Calculated properties

TlCuRhBr6 in C2 by r2SCAN+rVV10 -> me* at 19° from [101] 5.2 m0, me* (23° from [100]) 11 m0, electron effective mass me* along the b direction 16 m0
C7H14ClN10O6Sm in P-1, No. 2 by r2SCAN+rVV10 -> me* at 9° from [1−10] 8.8 m0, me* at 7° from [101] 22 m0, me* at 15° from [11−1] 40 m0